DFT results

| crystal | symmetry | system | functional | net spin on all the B atoms [electrons] | net spin on all the Be atoms [electrons] | net spin on all the N atoms [electrons] |
|---|---|---|---|---|---|---|
| h-BN | P63/mmc | Be substitutional on B complexed with a Be substitutional on B, measured cell parameters, q = 0, total spin 1, roughly C1 | HSE06 | -0.02 | 0.02 | 1.99 |